First-principles data

At the MACE-MPA-0 (machine-learned potential) level, CoNi7Si2 (space group No. 139) (remark: not the ground state) shows an elastic constant C44 of 84.35 GPa, a Poisson's ratio (Hill average) of 0.342, a longitudinal speed of sound in a polycrystal of 5.936 km/s, a transverse speed of sound in a polycrystal of 2.906 km/s and an elastic Debye temperature of 425.5 K.

According to r2SCAN meta-GGA, CuInSn (space group No. 216) has an elastic constant C44 of 24.81 GPa, a Poisson's ratio (Hill average) of 0.337, a longitudinal speed of sound in a polycrystal of 3.765 km/s, a transverse speed of sound in a polycrystal of 1.869 km/s and an elastic Debye temperature of 225.2 K.

At the PET-OMat-S (machine-learned potential) level, Mn4AuAl5 (space group No. 123) shows an elastic constant C44 of 73.69 GPa, a Poisson's ratio (Hill average) of 0.283, a longitudinal speed of sound in a polycrystal of 5.926 km/s, a transverse speed of sound in a polycrystal of 3.257 km/s and an elastic Debye temperature of 449.8 K.

At the EAM (force field) level, CuMo8 (space group No. 139) shows an elastic constant C44 of 106.0 GPa, a Poisson's ratio (Hill average) of 0.287, a longitudinal speed of sound in a polycrystal of 6.119 km/s, a transverse speed of sound in a polycrystal of 3.344 km/s and an elastic Debye temperature of 446.0 K.

At the MACE-MPA-0 (machine-learned potential) level, Ca3GeSe4 (space group No. 123) shows an elastic constant C44 of 23.19 GPa, a Poisson's ratio (Hill average) of 0.239, a longitudinal speed of sound in a polycrystal of 4.775 km/s, a transverse speed of sound in a polycrystal of 2.798 km/s and an elastic Debye temperature of 312.4 K.

At the MACE-MPA-0 (machine-learned potential) level, SrTlO6Br (space group No. 149) shows an elastic constant C44 of 25.81 GPa, a Poisson's ratio (Hill average) of 0.325, a longitudinal speed of sound in a polycrystal of 4.516 km/s, a transverse speed of sound in a polycrystal of 2.298 km/s and an elastic Debye temperature of 306.7 K.

According to PET-MAD-S 1.6 (machine-learned potential), Mg2HgZn2Te5 (space group I-4m2) has an elastic constant C44 of 22.54 GPa, a Poisson's ratio (Hill average) of 0.318, a longitudinal speed of sound in a polycrystal of 3.434 km/s, a transverse speed of sound in a polycrystal of 1.775 km/s and an elastic Debye temperature of 186.6 K.

According to SevenNet-0 (machine-learned potential), TiCuSi (space group P63/mmc) has an elastic constant C44 of 87.70 GPa, a Poisson's ratio (Hill average) of 0.326, a longitudinal speed of sound in a polycrystal of 6.503 km/s, a transverse speed of sound in a polycrystal of 3.301 km/s and an elastic Debye temperature of 466.9 K.

According to HSE06 hybrid DFT, cubic UNi2Sn has an elastic constant C44 of 45.07 GPa, a Poisson's ratio (Hill average) of 0.329, a longitudinal speed of sound in a polycrystal of 4.118 km/s, a transverse speed of sound in a polycrystal of 2.079 km/s and an elastic Debye temperature of 271.1 K.

At the r2SCAN meta-GGA level, UAsS (space group P4/nmm) (remark: doubtful) shows an elastic constant C44 of 55.29 GPa, a Poisson's ratio (Hill average) of 0.234, a longitudinal speed of sound in a polycrystal of 4.286 km/s, a transverse speed of sound in a polycrystal of 2.527 km/s and an elastic Debye temperature of 300.5 K.

According to MEAM (force field), CoNi5 (space group P-62m) has an elastic constant C44 of 77.09 GPa, a Poisson's ratio (Hill average) of 0.292, a longitudinal speed of sound in a polycrystal of 5.981 km/s, a transverse speed of sound in a polycrystal of 3.243 km/s and an elastic Debye temperature of 484.6 K.

At the PET-MAD-S 1.6 (machine-learned potential) level, Ca3Au2Zn2Sb4 (space group No. 164) shows an elastic constant C44 of 16.20 GPa, a Poisson's ratio (Hill average) of 0.304, a longitudinal speed of sound in a polycrystal of 3.498 km/s, a transverse speed of sound in a polycrystal of 1.857 km/s and an elastic Debye temperature of 208.9 K.

At the PET-MAD-S 1.6 (machine-learned potential) level, Zr3TiC2Ga2 (space group P3m1) shows an elastic constant C44 of 95.09 GPa, a Poisson's ratio (Hill average) of 0.200, a longitudinal speed of sound in a polycrystal of 6.452 km/s, a transverse speed of sound in a polycrystal of 3.951 km/s and an elastic Debye temperature of 513.6 K.

According to PET-MAD-S 1.6 (machine-learned potential), Al3Y3AgCuCd (space group No. 174) has an elastic constant C44 of 57.81 GPa, a Poisson's ratio (Hill average) of 0.277, a longitudinal speed of sound in a polycrystal of 4.672 km/s, a transverse speed of sound in a polycrystal of 2.597 km/s and an elastic Debye temperature of 311.4 K.

According to PET-OMat-S (machine-learned potential), Ni3Sn (space group No. 139) has an elastic constant C44 of 84.16 GPa, a Poisson's ratio (Hill average) of 0.347, a longitudinal speed of sound in a polycrystal of 5.003 km/s, a transverse speed of sound in a polycrystal of 2.421 km/s and an elastic Debye temperature of 345.2 K.

At the PET-OMat-S+D3(BJ) (machine-learned potential) level, ordered Al0.5In0.5N (space group No. 156) shows an elastic constant C44 of 67.80 GPa, a Poisson's ratio (Hill average) of 0.281, a Vickers hardness (empirical estimate) of 12.11 GPa, a longitudinal speed of sound in a polycrystal of 6.954 km/s, a transverse speed of sound in a polycrystal of 3.841 km/s and an elastic Debye temperature of 542.4 K.

At the MACE-MPA-0 (machine-learned potential) level, Mg5SSeTe3 (space group No. 160) shows an elastic constant C44 of 11.55 GPa, a Poisson's ratio (Hill average) of 0.350, a longitudinal speed of sound in a polycrystal of 4.338 km/s, a transverse speed of sound in a polycrystal of 2.086 km/s and an elastic Debye temperature of 223.3 K.

At the MACE-MPA-0 (machine-learned potential) level, Ti3CoNi2Si3 (space group No. 156) shows an elastic constant C44 of 36.47 GPa, a Poisson's ratio (Hill average) of 0.375, a longitudinal speed of sound in a polycrystal of 5.915 km/s, a transverse speed of sound in a polycrystal of 2.643 km/s and an elastic Debye temperature of 362.6 K.

At the PET-OMat-S (machine-learned potential) level, Cs2SnClBr5 (space group No. 107) shows an elastic constant C44 of 4.81 GPa, a Poisson's ratio (Hill average) of 0.293, a longitudinal speed of sound in a polycrystal of 1.832 km/s, a transverse speed of sound in a polycrystal of 0.991 km/s and an elastic Debye temperature of 97.05 K.

At the PET-MAD-S 1.6 (machine-learned potential) level, CaAgPb2 (space group No. 129) shows an elastic constant C44 of 12.12 GPa, a Poisson's ratio (Hill average) of 0.349, a longitudinal speed of sound in a polycrystal of 2.592 km/s, a transverse speed of sound in a polycrystal of 1.247 km/s and an elastic Debye temperature of 139.6 K.

According to SevenNet-0 (machine-learned potential), Mn2Cu9Sb (space group No. 123) has an elastic constant C44 of 33.74 GPa, a Poisson's ratio (Hill average) of 0.377, a longitudinal speed of sound in a polycrystal of 3.994 km/s, a transverse speed of sound in a polycrystal of 1.775 km/s and an elastic Debye temperature of 252.4 K.

At the MACE-MPA-0 (machine-learned potential) level, Zn3WN4 (space group No. 121) shows an elastic constant C44 of 81.32 GPa, a Poisson's ratio (Hill average) of 0.310, a longitudinal speed of sound in a polycrystal of 5.444 km/s, a transverse speed of sound in a polycrystal of 2.854 km/s and an elastic Debye temperature of 409.6 K.

According to MACE-MPA-0 (machine-learned potential), SrVCoP2 (space group I-4m2) has an elastic constant C44 of 24.27 GPa, a Poisson's ratio (Hill average) of 0.304, a longitudinal speed of sound in a polycrystal of 4.826 km/s, a transverse speed of sound in a polycrystal of 2.561 km/s and an elastic Debye temperature of 325.3 K.

According to SevenNet-0 (machine-learned potential), TlBiSTe (space group R3m) has an elastic constant C44 of 12.45 GPa, a Poisson's ratio (Hill average) of 0.322, a longitudinal speed of sound in a polycrystal of 2.392 km/s, a transverse speed of sound in a polycrystal of 1.225 km/s and an elastic Debye temperature of 128.3 K.

According to SevenNet-l3i5 (machine-learned potential), CaNi2Al (space group No. 123) has an elastic constant C44 of 44.57 GPa and a Poisson's ratio (Hill average) of 0.308.

At the PET-MAD-S 1.6 (machine-learned potential) level, Mg4Zn2Se5Te (space group No. 156) shows an elastic constant C44 of 15.35 GPa, a Poisson's ratio (Hill average) of 0.325, a longitudinal speed of sound in a polycrystal of 4.298 km/s, a transverse speed of sound in a polycrystal of 2.190 km/s and an elastic Debye temperature of 246.1 K.

At the HSE06 hybrid DFT level, rock-salt TaC (space group Fm-3m) shows an elastic constant C44 of 202.1 GPa, a Poisson's ratio (Hill average) of 0.218, a longitudinal speed of sound in a polycrystal of 6.835 km/s, a transverse speed of sound in a polycrystal of 4.103 km/s and an elastic Debye temperature of 607.5 K. Experimentally, it has a C44 of 190 GPa (B1, single crystal, neutron data), a Poisson's ratio of 0.24 (face centered cubic) and a Debye temperature of 489 K (calorimetric, computed per mole of metal atoms only, low-temperature specific heat).

According to HSE06 hybrid DFT, Mn6C (space group No. 162) has an elastic constant C44 of 190.3 GPa, a Poisson's ratio (Hill average) of 0.273, a longitudinal speed of sound in a polycrystal of 8.285 km/s, a transverse speed of sound in a polycrystal of 4.628 km/s and an elastic Debye temperature of 723.1 K.

According to PET-OMAD-S+D3(BJ) (machine-learned potential), K4CdAs2 (space group No. 166) has an elastic constant C44 of 4.05 GPa, a Poisson's ratio (Hill average) of 0.321, a longitudinal speed of sound in a polycrystal of 3.102 km/s, a transverse speed of sound in a polycrystal of 1.591 km/s and an elastic Debye temperature of 162.4 K.

At the PET-OMat-S (machine-learned potential) level, RuCo4NiTi2 (space group No. 166) shows an elastic constant C44 of 38.08 GPa, a Poisson's ratio (Hill average) of 0.390, a longitudinal speed of sound in a polycrystal of 5.323 km/s, a transverse speed of sound in a polycrystal of 2.259 km/s and an elastic Debye temperature of 327.9 K.

According to PET-OMat-S (machine-learned potential), CoFe6Ni7 (space group No. 123) has an elastic constant C44 of 122.3 GPa, a Poisson's ratio (Hill average) of 0.288, a longitudinal speed of sound in a polycrystal of 5.798 km/s, a transverse speed of sound in a polycrystal of 3.166 km/s and an elastic Debye temperature of 470.6 K.

According to PET-OMat-S (machine-learned potential), Pt3Ni3GeSi5 (space group No. 99) has an elastic constant C44 of 71.38 GPa and a Poisson's ratio (Hill average) of 0.353.